First-principles data

* Cd<sub>2</sub>Si<sub>2</sub>SbAs<sub>3</sub> (space group C2): HSE12 (remark: doubtful: it includes the strain energy of another functional's geometry) alloy formation enthalpy from the I-42d parent compounds CdSiAs<sub>2</sub> and CdSiSb<sub>2</sub> 16.37 meV per atom